Q: What does PBEsol + Boltzmann transport with a constant mean free path give for D019 MoIr3 (structure optimized with r2SCAN) (remark: the same calculation in r2SCAN missed its lab check; a component's sign depends on the scattering that is assumed)?
A: The 295 K ordinary Hall coeff. (low field, B along a, − for electrons, + for holes) is -0.245 ×10⁻¹⁰ m³/C, the weak-field ordinary Hall constant at 295 K for a c-axis field (positive if hole-like) is 1.88 ×10⁻¹⁰ m³/C and the low-field ordinary Hall constant at 295 K, averaged over field directions (positive if hole-like) is 0.464 ×10⁻¹⁰ m³/C.

Q: What does PBEsol + Boltzmann transport with a constant relaxation time give for LaRhSi3 (No. 107) (structure optimized with r2SCAN) (remark: the same calculation in r2SCAN missed its lab check on Hall coefficients for a constant mean free path)?
A: The 295 K ordinary Hall coeff. (low field, B along a, − for electrons, + for holes) is 1.15 ×10⁻¹⁰ m³/C, the weak-field ordinary Hall constant at 295 K for a c-axis field (positive if hole-like) is 4.80 ×10⁻¹⁰ m³/C and the low-field ordinary Hall constant at 295 K, averaged over field directions (positive if hole-like) is 2.37 ×10⁻¹⁰ m³/C.